When Ti3Sn (space group Pm-3m) is calculated with PBEsol (remark: without LO-TO splitting), the highest phonon wavenumber at q = 0 (without LO–TO splitting) is 248 cm⁻¹.